First-principles data

| compound | space group | method | result |
|---|---|---|---|
| AgCrP2O7 | P2_1/c | r2SCAN+U | O 2p orbital occupancy per atom 5.0; centre of gravity of the occupied O 2p states with respect to the top of the valence band -4.04 eV |
| ZnVF6 | P-1 | r2SCAN+U | net magnetic moment μ 0.12 μ_B/atom |